Calculated properties

HSE gives monoclinic Sn2OF2 (No. 12) a computed least direct gap of 3.49 eV.
HSE predicts that orthorhombic Ba2TiS4 (No. 62) has a computed least direct gap of 2.96 eV.
HSE gives tetragonal LiGaH4 (No. 82) a computed least direct gap of 6.81 eV.
In the lab, MgGa2O4 (Fd-3m) shows a density of 5.298 g/cm³ (spinel, X-ray density). HSE predicts that spinel MgGa2O4 (Fd-3m) has a computed least direct gap of 5.15 eV, a density of 5.22 g/cm³ and an energy above competing phases of 17 meV/atom.